DFT results

[r2SCAN+rVV10] P4/nmm Ba2OTe(001) on Fm-3m SrO(100): work of separation = 0.411 J/m², shortest distance across = 2.95 Å, interface dipole = 0.671 eV
[r2SCAN+rVV10] I4/mcm W5Si3(100) on P63/mmc BaAgSb(10-10): shortest distance across = 2.64 Å, interface dipole = 0.991 eV
[r2SCAN with HSE06 band edges] Cu on SiGe(110): electron barrier = 0.664 eV, hole barrier = 0.370 eV
[r2SCAN+rVV10 with HSE06 band edges] trigonal PtS2(0001)/rhombohedral GeSb2Te4(0001) junction: valence offset (film less substrate) = -0.904 eV, conduction offset (film less substrate) = 0.0685 eV
[r2SCAN] Lu5Ga3 [No. 193]: calculated band gap = 0.0 eV
[a learned potential, on a structure that it relaxed and DFT didn't] Dy3Ni6Si2 [No. 229], partner: Cu(111): work of adhesion to Cu(111) by a learned potential, on a structure that it relaxed and DFT didn't = 2.86 J/m², wetting ratio with Cu(111) by a learned potential, on a structure that it relaxed and DFT didn't = 0.80
[r2SCAN+rVV10] fcc Pd(111) deposited on phase III KNO3(11-20): shortest distance across = 2.20 Å, interface dipole = 1.33 eV
[r2SCAN+rVV10] fcc Th(111) deposited on rhombohedral GeSb2Te4(0001) (remark: this method failed a lab check: work of separation): work of separation = 1.26 J/m²
[r2SCAN+rVV10 with HSE06 band edges] trigonal BaMg2P2(0001) covered by cubic CoSi2(111) (remark: this method failed a lab check: a barrier's change between two metals on one substrate): electron barrier = 0.426 eV, hole barrier = 1.33 eV
[r2SCAN+rVV10] rhombohedral TlSbTe2(11-20) deposited on tetragonal SnO2(100): work of separation = 0.892 J/m², shortest distance across = 2.07 Å, interface dipole = -1.52 eV
[r2SCAN+rVV10 with HSE06 band edges] TiC(100)/ML GaTe contact (remark: this method failed a lab check: a barrier's change between two contacts, against spectra): electron barrier = 0.926 eV, hole barrier = 1.20 eV
[r2SCAN+rVV10] fcc Cu(110) deposited on orthorhombic InSbS3(001): shortest distance across = 2.20 Å, interface dipole = -0.359 eV